Computed values

DFT (r2SCAN) predicts that Mo at the Σ5 symmetric tilt grain boundary on the (210) plane with [001] tilt axis in fcc Cu (substitutional at the most open Cu site, one solute per 0.86 nm²) (remark: this method missed its lab check) has a segregation energy ΔE_seg from a bulk Cu substitutional site (negative if bound) of -0.39 eV. DFT (r2SCAN) gives ruthenium at the coincidence-lattice interface of copper (111) with the nitrogen-terminated (0001) face of WC-type TaN (solute at an Cu site, 0.8 Å from the interface plane, 0.66 nm² of interface per solute atom, matching 4:3 surface unit cells, rotated 30°, TaN at -0.6% and -0.6% strain) (remark: not checked against measurements; an idealized interface, with no sites tried inside the TaN) a segregation energy ΔE_seg from a bulk Cu substitutional site (negative if bound) of -0.24 eV.